With r²SCAN+rVV10, we obtain for rutile-phase TiO2 containing 1 Gd in place of Ti and 1 F in place of O per 16 formula units (lowest-energy arrangement identified, zero stress, space group Cm (No. 8)) (remark: not checked against measurements; the rutile cell can't hold a distortion that may lower it; 4f levels left out) a share of O in the valence band edge of 0.98 and a share of Ti in the conduction band edge of 0.96.

With RPBE//rev-vdW-DF2, we obtain for Cl elimination from adsorbed NiCl2 to adsorbed NiCl on Si-terminated NiSi2(111) already carrying 8.7 Cl/nm² (periodic surface cell of 1.15 square nanometres) (remark: the saddle has no imaginary mode on a rigid slab; the surface itself rearranges; any barrier to entering the layer is left out) an energy of the transition state relative to the gas-phase reactant of 1.81 eV.

Calculations on cleavage of the Cr(CO)4(N2)–CO bond in gas-phase Cr(CO)5(N2) with ωB97M-V//ωB97X-D3(BJ) (remark: not checked against measurements) yield a bond dissociation energy at 0 K of 1.54 eV.

Calculations on interstitial hydrogen close to the interface between pseudomorphic Al0.5Ga0.5N and GaN(0001) (depth 2.7 Å in GaN from interface 1 between Ga-face (0001) GaN and Al0.5Ga0.5N, coordinated by 1 N at q = +1, by 3 Ga at q = -1) with HISS (remark: one site in one model; its depth differs with its charge; the same calculation in HSE06 missed its lab check) yield a transition level above valence band of GaN (+1/-1) of 3.39 eV.

Calculations on the reaction Co(iPr-amd)2(g) + 2 SiHCl3(g) → CoSi(s) + 2 CH3CH(CH3)NC(CH3)NC(CH3)CH3(g) + SiCl4(g) + H2(g) + 2 HCl(g) (iPr-amd: N,N'-diisopropylacetamidinate) with optB88-vdW//rev-vdW-DF2 (remark: this method missed its lab check, putting depositions too far uphill) yield an electronic reaction energy of 1.25 eV, a reaction free energy with each gas at 1 bar (200 °C) of -1.25 eV, a reaction free energy with each gas at 1 bar (300 °C) of -1.70 eV and a reaction free energy with each gas at 1 bar (400 °C) of -2.15 eV.

With r²SCAN, we obtain for substitutional Ga on the Ta site in amorphous Ta4N (mean across local environments, one per site) (remark: not checked against measurements; a learned potential made the glass; sites were chosen for an easy hop of the host's atom) a binding energy to a neighbouring Ta vacancy (positive if they attract) of 0.04 eV, a barrier to hop into a neighbouring Ta vacancy of 0.46 eV and an activation energy of the vacancy hop relative to Ta's own (barrier difference less binding) of -0.38 eV.

Calculations on Zn- and Mo-codoped o-ZrO2 (Pca2₁), Zn at 6.25% and Mo at 6.25% of the cation sublattice (zero external stress, random alloy modelled by one Zr28Zn2Mo2O64 SQS) with HSE (remark: not checked against measurements) yield a theoretical band gap (counting any defect levels) of 3.47 eV.

With HSE, we obtain for Cd replacing Y (Cd_Y) in YAG (Y3Al5O12) [Ia-3d] (remark: the host's gap may be too narrow; not checked against measurements) a transition level above valence band (0/-1) of 0.89 eV and a transition level below conduction band (0/-1) of 5.39 eV.